First-principles data

1. adsorbate-free hexagonal La2O3(0001), surface O atom (bonded to 4 La; 1.0 Å below the adsorbate-free surface's top heavy atom) beside reacted Si2H6 (split into SiH3 (on O) and SiH3 (on La)), adsorbed at a surface density of 0.83 × 10¹⁴ per cm²: PBEsol ΔSCF on r2SCAN+rVV10 geometries (remark: its lab check passed, but had no case like this; other products may be lower; a little less sure, as it converged slowly) O 1s binding energy (referenced to the vacuum level of the adsorbate-free surface, calibrated to one measured line) 533.25 eV